First-principles data

Task: estimate the LAK on r2SCAN geometries result for a Ga atom (bonded to 4 O at 1.80 to 1.96 Å) in amorphous InGaZnO4 of low density (5.24 g/cm³) (defect-free, quenched sample 6) (remark: such values missed their lab check; a learned potential made the glass).
Answer: C_Q(⁷¹Ga) -25.0 MHz